DFT results

Q: What does HSE06 give for the (100) surface of KLiS (space group P4/nmm) (4.3 Å film)?
A: The mean distance to the closest neighbouring atom is 2.557 Å, the slab thickness d between the centres of the outermost atoms is 2.835 Å and the shortest interatomic distance is 2.348 Å.

Q: What does vdW-DF3-opt1 give for SnGe$_5$ (space group Pmm2, #25)?
A: The average DOS within approximately ±0.4 eV of the Fermi level is 0.073 states/eV per atom.

Q: What does PBEsol give for InSnBr$_3$ (space group R$\bar{3}$, #148) (remark: without LO-TO splitting)?
A: The maximum zone-center phonon frequency (no LO-TO splitting) is 143 cm-1.

Task: estimate the PBEsol result for Cl substituting for F (site 3 of 3) in BaSn2F5I (space group Pmma) (1 in 20).
Answer: energy of substitution 2.4 eV